Computed values

Within PBE, CsRbPt (Pnma, orthorhombic) is found to have a net spin moment of 0.00 μ_B/atom.

Cr₄Ge₂O₉ (R32, rhombohedral) was studied in r2SCAN+U, where its net spin moment equals 0.00 μ_B/atom.

Within r2SCAN+rVV10, K₃CrS₂F₄ (P1̄, triclinic) is found to have a net spin moment of 0.00 μ_B/atom.

Within r2SCAN+rVV10, SnSi₃S₈ (P4̄, tetragonal) is found to have a net spin moment of 0.00 μ_B/atom.

Within r2SCAN+U, CdNiO₂ (R3̄m, rhombohedral) is found to have a net spin moment of 0.00 μ_B/atom.

potassium aluminum tetrafluoride (KAlF₄) (I4₁/a, tetragonal) was studied in PBE, where its net spin moment equals 0.00 μ_B/atom.

Tl₃Fe₄F₁₃ (I4/mmm, tetragonal) was studied in r²SCAN (remark: the magnetic order is undecided), where its net spin moment equals 0.00 μ_B/atom.

Within r²SCAN, LiCa₂Pt (Fm3̄m, cubic) is found to have a net spin moment of 0.00 μ_B/atom.

YIrSi (Pnma, orthorhombic) was studied in PBE, where its net spin moment equals 0.00 μ_B/atom.

Cs₄Co₂Fe₂O₉ (P3̄, trigonal) was studied in r²SCAN, where its net spin moment equals 0.00 μ_B/atom.

CsRh₂Te₂ (I4/mmm, tetragonal) was studied in PBE, where its net spin moment equals 0.13 μ_B/atom.

Ti₂CuH₂ (I4/mmm, tetragonal) was studied in r2SCAN+D3, where its net spin moment equals 0.00 μ_B/atom.

Within r2SCAN+rVV10, Rb₂AgSe₂ (I4/mmm, tetragonal) is found to have a net spin moment of 0.00 μ_B/atom.

Within PBEsol, Ge₉As₂Te₉ (Cm, monoclinic) is found to have a net spin moment of 0.00 μ_B/atom.

Within r2SCAN+rVV10, MgCd(BF₄)F₃ (P3̄, trigonal) is found to have a net spin moment of 0.00 μ_B/atom.

Ru₂MoGa (Fm3̄m, cubic) was studied in PBE, where its net spin moment equals 0.00 μ_B/atom.

NdHg₃ (Pm3̄m, cubic) was studied in PBE (remark: 4f moments left out), where its net spin moment equals 0.00 μ_B/atom.

Within r2SCAN+rVV10, PdTl2Pb (I4/mcm) is found to have a net spin moment of 0.00 μ_B/atom.

Within PBE, Suzuki-type Na₆MnCl₈ is found to have a net spin moment of 0.00 μ_B/atom.

Within r2SCAN+rVV10, LaCdAs₂ (P2₁/m, monoclinic) is found to have a net spin moment of 0.00 μ_B/atom.

Sm2MgS4 (Fd-3m) was studied in PBE (remark: 4f moments left out), where its net spin moment equals 0.00 μ_B/atom.

Within r²SCAN, AlPO4·H2O (P1) is found to have a net spin moment of 0.00 μ_B/atom.

Within HSE06+D3, Pb₂GaO₃Cl (R32, rhombohedral) is found to have a net spin moment of 0.00 μ_B/atom.

Fe₅Al₃O₁₂ (P1, triclinic) was studied in r²SCAN, where its net spin moment equals 0.25 μ_B/atom.